With r2SCAN, we obtain for Al2SeSTe (Cc) a crystallographic density Dx of 3.567 g/cc, a lattice parameter a of 10.22 angstrom, a lattice parameter b of 10.17 angstrom, an angle β between the conventional lattice vectors a and c of 133.2 degrees and a mean Al–neighbor distance (4 nearest neighbors) of 2.418 angstrom.

With r2SCAN, we obtain for Ga2Zr2Ti (P4/mbm) a crystallographic density Dx of 6.467 g/cc, a mean NN distance of 2.655 angstrom, a lattice parameter a of 7.062 angstrom, a length of lattice vector c of 3.808 angstrom and a mean Ti–neighbor distance (4 nearest neighbors) of 2.791 angstrom.

With r2SCAN, we obtain for Cu2Ni2Ag (Fmm2) a crystallographic density Dx of 9.546 g/cc, a mean NN distance of 2.486 angstrom and a mean Ag–neighbor distance (12 nearest neighbors) of 2.701 angstrom.

Experiment gives CdAg2GeS4 (Pmn21) a density of 4.8334 g/cm³ (orthorhombic, Pmn2_1, X-ray density). Calculations on wurtz-stannite CdAg2GeS4 with r2SCAN yield a crystallographic density Dx of 4.778 g/cc, a mean NN distance of 2.339 angstrom, a lattice parameter a of 7.793 angstrom, a lattice parameter b of 7.088 angstrom, a length of lattice vector c of 6.656 angstrom and a mean Ge–neighbor distance (4 nearest neighbors) of 2.231 angstrom.

Calculations on HgAu2O4 (I41/a) with r2SCAN yield a crystallographic density Dx of 11.74 g/cc, a mean NN distance of 2.069 angstrom, a lattice parameter a of 6.035 angstrom, a length of lattice vector c of 10.23 angstrom and a mean Au–neighbor distance (4 nearest neighbors) of 2.008 angstrom.

With r2SCAN, we obtain for Si3Ge5 (Cm) a crystallographic density Dx of 4.291 g/cc, a mean NN distance of 2.402 angstrom, a lattice parameter a of 14.65 angstrom, a lattice parameter b of 3.925 angstrom, a length of lattice vector c of 6.798 angstrom and an angle β between the conventional lattice vectors a and c of 117.6 degrees.

Calculations on AuRb2Cs3Sb2 (R-3m) with HSE06 yield a crystallographic density Dx of 4.766 g/cc, a mean NN distance of 3.390 angstrom, a lattice parameter a of 6.386 angstrom, a length of lattice vector c of 29.89 angstrom and a ⟨dNN⟩ for Sb of 2.670 angstrom.

Calculations on Ta2ZnBr5Cl (Cm) with r²SCAN+D3(BJ) yield a crystallographic density Dx of 6.729 g/cc, a mean NN distance of 2.548 angstrom, a lattice parameter a of 14.52 angstrom, a lattice parameter b of 3.519 angstrom, a length of lattice vector c of 8.943 angstrom and an angle β between the conventional lattice vectors a and c of 111.3 degrees.

With r2SCAN, we obtain for Bi3Nb12Sb (Fm-3) a crystallographic density Dx of 10.20 g/cc, a mean NN distance of 2.732 angstrom, a lattice parameter a of 10.67 angstrom, a mean Bi–neighbor distance (12 nearest neighbors) of 2.991 angstrom and a mean Sb–neighbor distance (12 nearest neighbors) of 2.953 angstrom.

With r2SCAN, we obtain for V5W4 (I4/mmm) a crystallographic density Dx of 12.65 g/cc, a mean NN distance of 2.641 angstrom, a lattice parameter a of 9.193 angstrom, a length of lattice vector c of 3.075 angstrom and a mean V–neighbor distance (14 nearest neighbors) of 2.829 angstrom.

Calculations on Ti7FeCo5 (Cm) with PBEsol yield a crystallographic density Dx of 6.774 g/cc, a mean NN distance of 2.460 angstrom, a lattice parameter a of 8.433 angstrom, a lattice parameter b of 4.872 angstrom, a length of lattice vector c of 8.640 angstrom and an angle β between the conventional lattice vectors a and c of 108.8 degrees.

With r2SCAN, we obtain for CaSrSeS3 (Aem2) a crystallographic density Dx of 3.575 g/cc, a mean NN distance of 2.459 angstrom, a lattice parameter a of 7.544 angstrom, a lattice parameter b of 8.636 angstrom, a length of lattice vector c of 8.636 angstrom and a ⟨dNN⟩ for Se of 2.243 angstrom.